Simulation summary

yttrium phosphide (YP) (Fm$\bar{3}$m, no. 225) was studied in DFT-PBE, where its enthalpy of formation equals -1.68 eV per atom. In experiments on YP (Fm-3m), the formation enthalpy is -73.7 kcal/mol (NaCl type).

CdBe$_{3}$S$_{3}$Se (P3m1, no. 156) was studied in DFT-PBEsol, where its enthalpy of formation equals -0.82 eV per atom.

Cu$_{4}$GaAl$_{7}$ (R3m, no. 160) was studied in DFT-r2SCAN (remark: doubtful: it includes the strain energy of another functional's geometry), where its enthalpy of formation equals -0.19 eV per atom.

Pt4GeHf (P-6m2) was studied in PET-MAD-S 1.6 (machine-learned potential), where its enthalpy of formation equals -0.64 eV per atom.

Within AM05, Sc$_{2}$GaN$_{3}$ (I4/mmm, no. 139) (remark: doubtful: it includes the strain energy of another functional's geometry) is found to have an enthalpy of formation of -1.49 eV per atom.

PbHgS$_{2}$ (R$\bar{3}$m, no. 166) was studied in DFT-PBEsol, where its enthalpy of formation equals -0.29 eV per atom.

Pd$_{3}$Au$_{3}$Al$_{2}$ (R$\bar{3}$m, no. 166) was studied in DFT-PBE, where its enthalpy of formation equals -0.44 eV per atom.

GeBiSbS$_{4}$ (I$\bar{4}$m2, no. 119) was studied in DFT-PBE, where its enthalpy of formation equals -0.18 eV per atom.